compound, space group, case, functional, remark, volume [Å³ per atom]
LaCu2BiO2Te2, Cmm2, P4mm ordering, GGA-PBEsol, doubtful: it relaxed to a cell whose proportions differ from the given one's by over 8%, 19.4